First-principles data

Within HSE06, a Fe interstitial in β-Si₃N₄ (charge +2, spin 2, about Ci symmetry, nucleus: Si with 4 N at 1.72 to 1.78 Å, 3.47 Å from the atom with the most spin, mean of 2 alike, the highest in isotropic coupling's size of 3 such) (remark: the isotropic part lacks core polarization) is found to have an isotropic ²⁹Si hyperfine coupling a of 0.38 MHz and an axial ²⁹Si hyperfine coupling b (A∥ = a + 2b) of -0.33 MHz.

A Ga interstitial in monoclinic Ga₂O₃ (charge +2, spin 1/2, about Cs symmetry, nucleus: O with 3 Ga at 1.80 to 1.92 Å, 5.07 Å from the atom with the most spin, mean of 2 alike) was studied in HSE06 (remark: this charge is never the stable one), where its principal ¹⁷O hyperfine value (smallest in size) equals -3.48 MHz, its principal ¹⁷O hyperfine value (middle in size) equals -3.51 MHz, its principal ¹⁷O hyperfine value (largest in size) equals -4.76 MHz and its core-polarization part of the isotropic ¹⁷O hyperfine coupling equals 0.19 MHz.

Within transition-state theory on optB88-vdW//r²SCAN+rVV10 (no better than guessing on published processes), the initial uptake of MoO2Cl2 after the inhibitor HCOOH (100 Pa; a layer with a one-molecule gap in each cell wherever it stays) on bare Mo(110) versus amorphous Si3N4 with 4.3 NH2 and 4.3 NH per nm² (precursor at 10 Pa) (remark: r2SCAN+rVV10 missed its lab check on sticking probabilities; first steps on ideal surfaces, not a film's selectivity; one patch of a glass that a learned potential made; the limits are for a further step that takes 1 s or no time; the slab has a lower form; this approach missed its lab check on selectivity) is found to have a lower limit of log10 of the uptake rate on Mo(110) over that on Si3N4 (250 °C) of -4.0 and a upper limit of log10 of the uptake rate on Mo(110) over that on Si3N4 (250 °C) of 4.3.

Within r²SCAN+rVV10, one HCl molecule in P2O5-SiO2 glass with an atomic ratio Si:P of 8:1 (model composition Si₃₂P₄O₇₄) (bottleneck of one cell, ring = 8 Si + 2 P + 10 O, d(bottleneck center–nearest atom) = 2.03 Å in the unperturbed host, guest–host d_min = 1.36 Å for H···O) (remark: the glass is a bond-switching model; for the intact gas, which may also react with the glass) is found to have a length of the hop over the barrier of 4.9 Å, a largest net move of an atom of the glass in the hop over the barrier of 0.8 Å, a barrier of that single hop from its shallower side (at coarser settings) of 0.70 eV and a barrier of that single hop from its deeper side (at coarser settings) of 1.10 eV.